Calculated properties

With DFT (r2SCAN), we obtain for interstitial Al in Ni5Al3 (Cmmm) (with the a axis shorter than b) (remark: not checked against measurements; its lowest form is Al on Ni's site plus Ni interstitial; a lower path may exist; the path runs obliquely to this direction) a migration volume along b of 1.4 Å3 and a Vineyard attempt frequency along b of 43 THz.